Computed values

| formula | space group | theory | remark | area fraction of {0001} facets in the Wulff shape [%] |
|---|---|---|---|---|
| hexagonal Nb4NiSe8 | #194 | r2SCAN meta-GGA | with most of the surface rearranged | 45 |